r²SCAN ΔSCF predicts that a selenium-for-sulfur substitution (SeS) in 2H-molybdenum disulfide (2H polytype, at the measured lattice, charge 0, atom: Mo with 5 S at 2.40 Å and 1 Se at 2.52 Å, 2.5 Å from the defect) (remark: such values missed their lab check, which had only other elements) has a ΔEB(Mo 3d) relative to the perfect crystal of -0.07 eV, an initial-state component of the molybdenum 3d XPS chemical shift, referenced to the defect-free host of -0.06 eV and a final-state relaxation contribution to the Mo 3d BE shift from the perfect-lattice value of -0.01 eV. PBEsol ΔSCF on r²SCAN geometries gives a Mo atom (bonded to 1 O at 2.47 Å, 1 Cl at 2.48 Å and 9 Mo at 2.53 to 3.23 Å; bonded to the added Cl; in the electrode's outer plane) at interstitial Cl (2.2 Å into the amorphous Al2O3 from the electrode's outer plane) in a stack of sandwich of non-crystalline Al2O3 between molybdenum (110) slabs enriched in oxygen by 6.2 atoms per nm² (remark: atoms' shifts narrowly missed their lab check; one small model of the interface; the stack has a lower, rebuilt form; includes a wider rearrangement of the stack) a Mo 3d core-level shift (CLS) referenced to the same atom in the defect-free cell of -0.38 eV, a Mo 3d initial-state shift referenced to the same atom without the defect of -0.37 eV and a final-state term of ΔEB(Mo 3d) relative to the same atom in the defect-free model of -0.01 eV. PBEsol ΔSCF on r²SCAN geometries predicts that Mo on Ga's site in zinc-blende GaAs (F-43m) (charge -1, atom: Mo with 4 As at 2.43 to 2.44 Å, part of the defect) (remark: such values missed their lab check, which had only other elements; one k-point can split like atoms by about 0.3 eV; less sure, as charge may have moved towards the hole) has a ΔEB(Mo 3d) relative to Mo_i (q = 0) of -0.32 eV.